HSE06 hybrid DFT run on triclinic Ti3Au3Zn3Al2Ga in P-1 finished: formation enthalpy = -0.4 eV/atom